the Mo2B/Si(110) metal-semiconductor junction was studied in r²SCAN with HSE06 band edges (remark: this method failed its lab check), where its n-type Schottky barrier height equals 0.45 eV and its p-type Schottky barrier height equals 0.67 eV.
Within r²SCAN+rVV10 with HSE06 band edges, R-3c LaAlO3(10-14) on Fm-3m CaF2(110) is found to have a valence band discontinuity ΔE_v (positive if higher in LaAlO3) of 2.93 eV and a conduction band discontinuity ΔE_c (positive if higher in LaAlO3) of -1.31 eV.
a crystalline MoAlN2/amorphous HfSiO4 stack, with 4.5 O/nm² at the interface was studied in r²SCAN with HSE06 band edges (remark: a learned potential made the glass; doubtful), where its p-type Schottky barrier height equals 3.446 eV.
Within dielectric-dependent PBE0, an amorphous ZrO1.45N0.36/GaN stack (remark: a learned potential made the glass) is found to have a computed E_g of the dielectric of 4.139 eV.